Simulation summary

formula; system; theory; remark; IR intensity per cell from the dynamic dipole normal to the surface [km/mol]
OH-terminated α-cristobalite SiO2(101) with 4.9 single Si-OH groups per nm²; band of the bend of OH bonded to Hf and Si (one mode per cell) at the reacting site before the step O-HfCl3* + H2O2 → O-HfCl2(OOH)* + HCl (earlier: HfCl4 binds at O-H and loses Cl as HCl), cell area 1.6 nm²; r²SCAN+rVV10; not checked against measurements; 130